First-principles data

Formula & Space group & Functional & Average DOS within approximately ±0.2 eV of the Fermi level [states/eV per atom] & Modulus of rigidity (Hill average) [GPa] & VRH Young's modulus [GPa] & Elastic stiffness constant C$_{11}$ [GPa] & Elastic stiffness constant C$_{12}$ [GPa] & Elastic stiffness constant C$_{13}$ [GPa] \\
\hline
TaSi$_{4}$Ge$_{5}$ & I$\bar{4}$m2 & GFN1-xTB (tight binding) & 0.699 & 16.37 & 45.91 & 109.6 & 47.95 & 69.10 \\